Computed values

[optB88-vdW] TiNbO4 (Cmmm) (remark: doubtful): DOS near EF (about ±0.4 eV) = 0.482 states/eV per atom